Calculated properties

compound, space group, system, theory, remark, result
monoclinic Al8N4P2SbAs, "Pm, No. 6", -, r2SCAN, doubtful: the cell and its end members may not have kept one structure, energy of mixing from Al4N2PAs and Al4N2PSb in the R3m structure 56.10 meV/atom
hexagonal Cu2V, "P6/mmm, No. 191", "(10-10)-oriented surface, 10.7 Å film", SevenNet-0 (machine-learned potential), -, surface energy 1.8 J/m2
cubic HfTi3CN3, "Pm-3m, No. 221", -, HISS, -, density of states within about 0.4 eV of the Fermi level 0.305 states/eV per atom
D019 Ti3Sn, P63/mmc, "Ag substituting for Sn, 8.33% Ag", HSE06, "doubtful: the average over energy may be far from the value at the Fermi level itself, and can even change the other way", density of states within about 0.4 eV of the Fermi level 0.718 states/eV per atom
monoclinic Pb3Sn3O8, "Pm, No. 6", -, HSE06, -, onset of strong absorption (10 per μm) 2.232 eV; reflectance at 589 nm 21.95 %; refractive index at 589 nm 2.730; extinction coefficient at 589 nm 0.280; refractive index at 193 nm 2.337; extinction coefficient at 193 nm 1.311
monoclinic ZnBa2O3, "C2/c, No. 15", "Ba-site Na (site 2 of 2), 1 in 8", r2SCAN, -, net spin moment of the cell 1 μB; largest spin moment on one atom 0.153 μB
monoclinic ZrHf7C4S2O2, "Pm, No. 6", -, r2SCAN, -, mean distance from Zr to its 3 nearest neighbours 2.296 Å; mean distance from Hf to its 3 nearest neighbours 2.256 Å
Rb2NaMnH6, P-3m1, "(11-20) surface, 11.9 Å film", r2SCAN, doubtful: two programs disagree under PBEsol, largest spin moment on one atom 1.717 μB